According to DD-PBE0 on HSE06 geometries, a H_i center in monoclinic zirconium oxide (charge 0, spin 1/2, about C1 symmetry, nucleus: Zr with 7 O at 2.05 to 2.30 Å, 5.71 Å from the atom with the most spin) (remark: hardly checked against measurements for such a metal; this charge is never the stable one; much of the isotropic part may be the PAW potential's error; the isotropic part is numerically unsure by about 3 MHz; the orbital term is left out, and may be large; the isotropic part lacks core polarization) has an isotropic ⁹¹Zr hyperfine coupling a of -6.65 MHz.